DFT results

With DFT-PBEsol, we obtain for ScIn₄N₅ (I-4m2, tetragonal) (remark: without LO-TO splitting) a maximum zone-center phonon frequency (no LO-TO splitting) of 610 cm^-1.
Calculations on MnRu2As (Fm-3m) with OFR2 yield a ΔEf of -0.1 eV/atom.
Calculations on Cd2MnI2Cl4 (C2/m) with rVV10 yield an electron effective mass m* of 0.45 m_e.
In the lab, unstrained MgSe (hexagonal, P63mc) shows a = 4.145, c = 6.723 Å. In the lab, unstrained MgSe (rock salt, Fm-3m) shows a density of 4.2 g/cm³. Calculations on B4 MgSe (under biaxial strain of +1.2% in the (11-20) plane) with DFT-r2SCAN yield a lattice parameter a of 4.242 Å, a c lattice constant of 6.887 Å, a theoretical density of 3.234 g/cm^3, a nearest-neighbor distance averaged over all atoms of 2.577 Å, a minimum first-shell coordination distance d_min of Se of 2.577 Å and a largest Se–ligand distance in the first coordination shell of 2.592 Å.